Calculated properties

With HSE06+D3, we obtain for C₂₀H₈S₂ [P2₁/c] a calculated energy band gap of 2.67 eV.